Calculated properties

- MnP-type NiSi(001) (space group No. 62), t$_{film}$ = 11.0 Å: PET-OMat-S (machine-learned potential) surface formation energy 1.81 J/m²
- LaNiCuAl2 (space group P4/nmm), (100) surface, 4.2 Å film: GGA-PBEsol vacuum work function 3.05 eV
- tetragonal PtS, substitutional zirconium impurity at the platinum site ($\mathrm{Zr_{Pt}}$), substituted fraction x = 1/16: optB86b-vdW (remark: doubtful: it includes the strain energy of another functional's geometry) substitution energy -1.29 eV
- SnFe$_{2}$PbO$_{6}$(010) (space group No. 31), t$_{film}$ = 11.0 Å: HSE (remark: not the ground state) largest single-site spin moment (m$_{max}$) 4.060 μB
- Zn$_{2}$HfMg(110) (space group No. 225), t$_{film}$ = 4.6 Å: HSE vacuum work function 3.83 eV
- Sc$_{4}$SbS$_{2}$ (space group No. 63): GGA-PBEsol electronic DOS in a window of about ±0.4 eV centered on the Fermi energy 0.587 states/eV per atom, Hill shear modulus 45.68 GPa, Young's modulus E in the Hill approximation 117.9 GPa, Poisson's ratio (Hill) 0.290, longitudinal wave velocity of the polycrystalline aggregate 5.930 km s⁻¹, polycrystalline shear wave velocity 3.223 km s⁻¹
- ZrTiNi2Ge2 (space group R3m), (11-20) surface, 8.1 Å film: r²SCAN ionization potential (IP) 4.01 eV
- BaCe2ZnS5 (space group I4/mcm): PBEsol+SOC (remark: doubtful: the moment doesn't fit the electron count, so bands are partly filled on this k-mesh) largest single-site spin moment (m$_{max}$) 0.880 μB, maximum on-site orbital magnetic moment (absolute value) 0.752 μB
- sodalite-type Al$_{6}$Ca$_{4}$O$_{13}$, substitutional silver impurity at the calcium site ($\mathrm{Ag_{Ca}}$), substituted fraction x = 1/8: DD-RSH-CAM calculated largest energy gap near the Fermi level 3.749 eV, calculated E$_{LUMO}$ − E$_{HOMO}$ 2.883 eV, cell spin magnetic moment 1 μB, largest single-site spin moment (m$_{max}$) 0.556 μB
- TaTi(101) (space group No. 123), t$_{film}$ = 10.3 Å: r²SCAN average nearest-neighbor distance 2.688 Å, slab thickness d between the centres of the outermost atoms 9.248 Å, minimum distance between any two atoms 2.623 Å
- Al$_{4}$ZnNi$_{2}$Ti (space group No. 12): GGA-PBEsol electronic DOS in a window of about ±0.4 eV centered on the Fermi energy 0.423 states/eV per atom
- ZnNbSc$_{2}$(110) (space group No. 123), t$_{film}$ = 8.7 Å: rVV10 electronic DOS in a window of about ±0.2 eV centered on the Fermi energy 1.185 states/eV per atom
- Co$_{5}$FeZr$_{6}$(010) (space group No. 65), t$_{film}$ = 6.7 Å: HISS magnetic moment 0.42 μB/atom
- TiNbZrGe$_{2}$ (space group No. 65): r²SCAN mean Nb–neighbor distance (6 nearest neighbors) 2.714 Å
- Sn$_{3}$InIr$_{2}$Ca$_{2}$(010) (space group No. 8), t$_{film}$ = 6.5 Å: DFT-LDA (remark: doubtful) electronic DOS in a window of about ±0.2 eV centered on the Fermi energy 0.725 states/eV per atom
- Y3ScO6 (space group R-3), Ir substituting for Sc (site 1 of 2), 1 in 4: r²SCAN a 9.489 Å, lattice parameter c 10.77 Å, average of the 6 shortest interatomic distances from the doping site 2.084 Å, change in average atomic volume -0.722 %
- Zr$_{7}$Te (space group No. 225): r2SCAN+SOC electronic DOS in a window of about ±0.4 eV centered on the Fermi energy 1.127 states/eV per atom
- Sn$_{4}$PbSeTe$_{4}$(100) (space group No. 139), t$_{film}$ = 6.6 Å: r²SCAN average nearest-neighbor distance 2.955 Å, slab thickness d between the centres of the outermost atoms 4.338 Å, minimum distance between any two atoms 2.777 Å
- AlGa$_{5}$N$_{6}$ (space group No. 21), neutral missing gallium atom ($\mathrm{v_{Ga}}$) (site 1 of 3), 24-atom host supercell: PBEsol+D3 (remark: doubtful: the cell, or its vacuum, may be too small for this result) cell spin magnetic moment 1 μB, largest single-site spin moment (m$_{max}$) 0.487 μB
- Cu$_{4}$Mg$_{2}$Ca(100) (space group No. 139), t$_{film}$ = 16.4 Å: DFT-LDA electronic DOS in a window of about ±0.2 eV centered on the Fermi energy 0.386 states/eV per atom
- Au$_{5}$Ba(10$\bar{1}$0) (space group No. 191), t$_{film}$ = 16.0 Å: GGA-PBEsol vacuum work function 4.53 eV
- Pd3NiCu2 (space group P4/mmm), neutral Pd vacancy (next to 8 Cu), 24-atom cell: PBEsol+DMFT largest persistent d-electron local moment in the paramagnet 0.901 μB, max. instantaneous d moment 1.058 μB
- Ba$_{2}$Zn$_{2}$SiSn (space group No. 187): GGA-PBEsol electronic DOS in a window of about ±0.2 eV centered on the Fermi energy 0.329 states/eV per atom, Hill shear modulus 27.88 GPa, Young's modulus E in the Hill approximation 69.14 GPa, C$_{11}$ 89.77 GPa, C$_{12}$ 29.85 GPa, C$_{13}$ 26.02 GPa
- SnGe2Si2C (space group Cm): MS2 (remark: doubtful: it includes the strain energy of another functional's geometry) excess enthalpy over a mechanical mixture of Cm Ge$_{3}$Si$_{2}$C and Cm Sn$_{3}$Si$_{2}$C 38.90 meV/atom
- UCs$_{2}$Br$_{6}$(111) (space group No. 225), t$_{film}$ = 6.4 Å: GGA-PBEsol largest single-site spin moment (m$_{max}$) 2.086 μB
- ZnPdLa$_{2}$(110) (space group No. 11), t$_{film}$ = 10.6 Å: GGA-PBEsol vacuum work function 3.83 eV
- LaBaTe$_{2}$ (space group No. 166): HSE12s (remark: doubtful) electronic DOS in a window of about ±0.4 eV centered on the Fermi energy 0.395 states/eV per atom
- Pt$_{8}$Fe (space group No. 139): GGA-PBEsol polycrystalline shear wave velocity 2.180 km s⁻¹, θ$_{D}$ from the mean sound velocity 297.5 K
- Rh$_{6}$ZrSc (space group No. 123), neutral missing scandium atom ($\mathrm{v_{Sc}}$), 32-atom host supercell, chemical potentials taken from the elemental phases: HSE (remark: doubtful: it includes the strain energy of another functional's geometry) energy of formation 5.45 eV
- TiPd, (010) film, about 11 Å thick (on the ordered crystal's own axes): GGA-PBEsol calculated bandgap 0.00 eV
- Zn$_{2}$Cd$_{5}$S$_{7}$ (space group No. 1), substitutional aluminum impurity at the cadmium site ($\mathrm{Al_{Cd}}$) (site 5 of 5), substituted fraction x = 1/10: r²SCAN a 4.044 Å, length of lattice vector b 6.974 Å, lattice parameter c 12.26 Å, average of the 4 shortest interatomic distances from the doping site 2.296 Å, change in average atomic volume -0.354 %
- NbW2 (space group P-3m1): DFT-LDA electronic DOS in a window of about ±0.2 eV centered on the Fermi energy 0.442 states/eV per atom